| compound | symmetry | system | functional | remark | near-Fermi-level density of states (DOS, window half-width ≈ 0.2 eV) [states/eV per atom] |
|---|---|---|---|---|---|
| VB (vanadium monoboride) | Fm-3m | (110) surface plane, 9.1 Å thick film | GGA-PBE | - | 0.909 |
| PtPd5Si3(010) surface | Amm2 | 22.4 Å thick film | PW91 | doubtful: the k-mesh, or the interpolation on it, may be too coarse | 0.218 |